First-principles data

| Crystal | Space group | System | Functional | Remark | Result |
|---|---|---|---|---|---|
| LaPtIn3 | I4mm | - | optB88-vdW | - | DOS within ~0.2 eV of EF 0.481 states/eV per atom |
| WNbC2 | R3m | - | HSE12s+SOC | - | DOS within ~0.2 eV of EF 0.308 states/eV per atom; mean Fermi speed 5.725 10⁵ m/s |
| Ge2S3Te | P3m1 | - | r2SCAN+rVV10+SOC | - | DOS within ~0.2 eV of EF 0.337 states/eV per atom |
| Ti6C | Cmmm | lattice fixed to that of Ti6O | PBEsol | - | DOS within ~0.2 eV of EF 0.804 states/eV per atom |
| GaAl4N2As3 | R3m | under biaxial strain of +1.5% in the (0001) plane, other dimensions fixed | PBEsol | - | DOS within ~0.2 eV of EF 0.063 states/eV per atom; strain energy 4.835 meV/atom; ⟨σ∥⟩ (tension positive) 2.893 GPa |
| RhIn2 | Fm-3m | - | HISS | - | DOS within ~0.2 eV of EF 0.396 states/eV per atom; mean Fermi speed 11.33 10⁵ m/s; isotropic shear modulus μ (Hill approximation) 32.81 GPa; Young's modulus E in the Hill approximation 89.64 GPa; elastic modulus C11 155.6 GPa; elastic modulus C12 89.71 GPa |
| Ti3Pd | Pm-3n | - | WC | doubtful: the average over energy may be far from the value at the Fermi level itself, and can even change the other way | DOS within ~0.2 eV of EF 1.322 states/eV per atom |
| TiMoWAl | P4mm | - | LDA | - | DOS within ~0.2 eV of EF 0.600 states/eV per atom; mean Fermi speed 2.815 10⁵ m/s |
| Au2Sn | I4/mmm | - | PBEsol | - | DOS within ~0.2 eV of EF 0.258 states/eV per atom; mean Fermi speed 11.41 10⁵ m/s; isotropic shear modulus μ (Hill approximation) 23.92 GPa; Young's modulus E in the Hill approximation 66.91 GPa; elastic modulus C11 116.4 GPa; elastic modulus C12 98.26 GPa |
| InGa3BSb5 | R3m | - | HSE03 | - | DOS within ~0.2 eV of EF 0.036 states/eV per atom |
| SrCaIr4Ge4 | Cmmm | - | HSE06 | - | DOS within ~0.2 eV of EF 0.210 states/eV per atom |
| ZrWCoSi2 | I-4m2 | +1.5% biaxial strain in the (110) plane | r²SCAN | - | DOS within ~0.2 eV of EF 0.581 states/eV per atom; spin polarisation of the electronic states near the Fermi level -16.38 %; maximum spin magnetic moment on a single atom 1.630 μB; strain energy 7.796 meV/atom; ⟨σ∥⟩ (tension positive) 5.337 GPa |